Simulation summary

Formula  Case  Method  Remark  Adsorption energy (negative if bound) [eV]
SiH2(NHtBu)2 adsorbed on bare β-Si3N4(0001)  coverage 0.67 per nm², intact  rev-vdW-DF2//r2SCAN+rVV10  not checked against measurements; partly dissociated, with a bond stretched by over 18%; the surface is metastable, as it has a lower form; at best metastable, as a reacted form is lower in r2SCAN+rVV10  -5.22